* adsorbed Mo(NH2)Br4 on β-phase Mo2N(001) with a mixed Mo–N termination: rev-vdW-DF2 shortest bond from adsorbate Mo to surface Mo 2.93 Å, minimum adsorbate–surface Br–Mo distance 2.57 Å, minimum adsorbate–surface N–Mo distance 2.12 Å, longest Mo–Br bond in the adsorbed species 2.65 Å, Mo–N bond distance in the adsorbate 2.10 Å, N–H bond distance in the adsorbate 1.03 Å
* MoCp adsorbed on Mo(321): rev-vdW-DF2 shortest bond from adsorbate Mo to surface Mo 2.45 Å, minimum adsorbate–surface C–Mo distance 2.26 Å, minimum adsorbate–surface H–Mo distance 2.10 Å, longest Mo–C bond in the adsorbed species 2.57 Å, largest C-C bond length inside the adsorbate 1.54 Å, C–H bond distance in the adsorbate 1.14 Å